We ran r²SCAN on monoclinic Ba₂In₂Sn intermetallic [No. 12] and found that its elastic modulus c46 is -1.4 GPa. When C16H13Br4N [P-1] is calculated with r²SCAN+rVV10, the energy above hull (E_hull) is 194 meV per atom, the E_coh is 4.85 eV atom⁻¹ and the volumetric mass density is 2.27 g/cc. When monoclinic francium titanium telluride (FrTiTe₂) [No. 15] is calculated with r²SCAN+rVV10, the site-resolved magnetic moment (Ti) is 0.89 μB and the site-resolved magnetic moment (Te) is -0.05 μB. We ran r²SCAN+rVV10 on PtRhS4 [C2/m] and found that its bulk resistivity times mean free path along the axis where the product is largest is 38.4 ×10⁻¹⁶ Ω m².